Simulation summary

When a neutral Sn antisite on the Se site (Sn(Se)) in S1 Se1 Sn1 [P63mc] (calculated in a cell of 24 atoms) is calculated with HSE06+D3(BJ) (remark: doubtful: a label or description may not fit the structure that was computed), the calculated highest occupied to lowest unoccupied eigenvalue gap is 0.000 eV.
We ran PBEsol on Si incorporated on the O sublattice (Si(O)) (next to 2 Mg and 2 Mo) in majindeite (Mg2Mo3O8) (on 1 of 16 sublattice sites) (remark: doubtful: the cells may differ in a second way, such as a distortion that only some of them made, so their differences needn't come from the stated change) and found that its relative change in mean atomic volume is 0.622 %.